First-principles data

LiNi2Sn [Fm-3m] was studied in r²SCAN, where its electron–phonon coupling constant λ equals 0.36, its Σλ_ν/λ for the three lowest phonon branches (ν = 1–3) equals 69 %, its superconducting T_c equals 0.00 K, its superconducting Tc from anisotropic theory equals 0.11 K, its electronic specific heat coefficient γ including electron-phonon enhancement equals 7.3 mJ/(K² mol of formula units) and its total DOS at the Fermi level (both spins) equals 0.57 per eV per atom.